Computed values

compound, system, theory, remark, result
melt-quenched amorphous InGaZnO₄ (quench rate 3 K/ps), "O atom (neighbours Ga at 1.87 Å (which has 4 O), Ga at 1.95 Å (5 O), In at 2.14 Å (5 O); 2.82 Å from the defect) at an O vacancy (charge +1; the missing O was bonded to 2 In and 1 Zn; nearest metals In at 2.0 Å, In at 2.1 Å, Zn at 2.1 Å, Ga at 2.9 Å and Zn at 3.4 Å)", DFT (r2SCAN), a learned potential made the glass; this form is never the stable one in HSE06, net s spin on the atom (in its PAW sphere) 0.009 electrons; net p spin on the atom (in its PAW sphere) 0.071 electrons
a-GaZnO (Ga:Zn = 1:1), "Ga atom (neighbours O at 1.84, 1.85, 1.86 and 1.89 Å; nearest metal Zn at 3.18 Å; 4.83 Å from the defect) at an O vacancy (charge +1; the missing O was bonded to 1 Ga and 3 Zn; nearest metals Ga at 1.8 Å, Zn at 2.1 Å, Zn at 2.7 Å, Ga at 2.8 Å and Zn at 3.1 Å)", DFT (r2SCAN), a learned potential made the glass; this form is never the stable one in HSE06, net s spin on the atom (in its PAW sphere) 0.005 electrons; net p spin on the atom (in its PAW sphere) 0.005 electrons; net d spin on the atom (in its PAW sphere) 0.001 electrons
a-InZnO (In:Zn = 1:3), "H atom (neighbours Zn at 1.61 Å (which has 3 O), Zn at 1.76 Å (4 O); nearest O at 2.67 and 2.73 Å; H at 1.84 Å) at an O vacancy holding two H (charge +1; as two H on metals; the missing O was bonded to 2 In and 2 Zn; nearest metals Zn at 1.8 Å, Zn at 2.4 Å, In at 2.5 Å, In at 2.6 Å and Zn at 2.7 Å)", HSE06 on r2SCAN geometries, a learned potential made the glass; the structure isn't a minimum in HSE06; this form is never the stable one in HSE06, net s spin on the atom (in its PAW sphere) 0.045 electrons
amorphous oxide with a metal composition of In:Ga:Zn = 1:3:2, "O atom (neighbours Ga at 1.84 Å (which has 4 O), Ga at 1.84 Å (3 O), Zn at 2.09 Å (5 O); 2.59 Å from the defect) at an O vacancy (charge +1; the missing O was bonded to 1 In, 1 Ga and 2 Zn; nearest metals Ga at 1.6 Å, Zn at 1.8 Å, In at 2.6 Å, Zn at 2.8 Å and Ga at 3.4 Å)", DFT (r2SCAN), a learned potential made the glass; this form is never the stable one in HSE06, net s spin on the atom (in its PAW sphere) 0.004 electrons; net p spin on the atom (in its PAW sphere) 0.058 electrons
a-Ga₂O₃, "Ga atom (neighbours O at 1.87, 1.89, 1.91, 1.95 and 1.96 Å; nearest metal Ga at 2.89 Å; 2.53 Å from the defect) at interstitial H (charge 0; as unbonded H; nearest metals Ga at 2.4 Å, Ga at 2.4 Å, Ga at 2.5 Å, Ga at 2.7 Å and Ga at 3.0 Å)", LAK on r2SCAN geometries, a learned potential made the glass; this form is never the stable one in HSE06, net s spin on the atom (in its PAW sphere) -0.002 electrons; net p spin on the atom (in its PAW sphere) -0.003 electrons; net d spin on the atom (in its PAW sphere) 0.000 electrons